Task: estimate the r²SCAN result for orthorhombic NiGe.
Answer: planar-surface α_s 44 %, plasmonic quality factor −ε_1/ε_2 at 800 nm 0.00, 800 nm reflectivity 53 %, T_vis (daylight, 10 nm thick film) 21 % and variation of reflectance R with polarisation at 800 nm 14 points

Task: estimate the r²SCAN result for orthorhombic Lu₂Pt in Pnma, no. 62.
Answer: planar-surface α_s 48 %, plasmonic quality factor −ε_1/ε_2 at 633 nm 0.00, 633 nm reflectivity 49 % and T_vis (daylight, 10 nm thick film) 28 %

Task: estimate the r2SCAN+rVV10 result for Rb2Au3Tl in Pmma.
Answer: planar-surface α_s 47 %, plasmonic quality factor −ε_1/ε_2 at 1064 nm 0.00, 1064 nm reflectivity 54 %, T_vis (daylight, 10 nm thick film) 28 % and variation of reflectance R with polarisation at 1064 nm 12 points

Q: What does r²SCAN give for Pt3Al4 in P4/mmm?
A: The planar-surface α_s is 31 %, the plasmonic quality factor −ε_1/ε_2 at 633 nm is 1.15, the 633 nm reflectivity is 69 % and the T_vis (daylight, 10 nm thick film) is 43 %.